We ran optB88-vdW//r2SCAN+rVV10 on the reaction O-H* + HfI4 → O-HfI3* + HI at a full inhibitor layer of butanethiol (bound by BuSH + OH* → C4H9S* + H2O; 3.3 per nm²), less one molecule per cell, on amorphous HfO2 with 6.7 OH per nm² (1.19 nm² cell) (remark: not checked against measurements; one patch of a glass that a learned potential made; the separated products may be too high) and found that its net reaction energy with reactants and products at infinite separation is -0.62 eV. When S in place of one Cu atom 1.2 Å below the Cu(110) surface (S relaxes off the site) is calculated with RPBE on rescaled rev-vdW-DF2 geometries (remark: the same calculation in rev-vdW-DF2 missed its lab check on pure metals), the S-for-Cu substitutional energy with μ(S) = E(H₂S, gas) − E(H₂, gas) and μ(Cu) = E(solid Cu) per atom is -0.73 eV and the seg. energy (ref. like site at depth 3.7 Å, negative favors this site) is -1.85 eV.